First-principles data

regular Si-Si bond with added F near the interface of SiO2 on Si(001), at a depth of 0.2 Å in amorphous SiO₂ from interface 2
functional: DFT (r2SCAN)
remark: one site in one model; the passivant doesn't stay bonded at the defect; not checked against measurements
binding energy Eb vs. F_i located 7.0 Å into the Si (EF at mid-gap of Si, positive = bound): 1.00 eV
binding energy relative to interstitial F at a depth of 7.0 Å in the Si (positive if bound) with the Fermi level at the Si conduction band minimum: 1.43 eV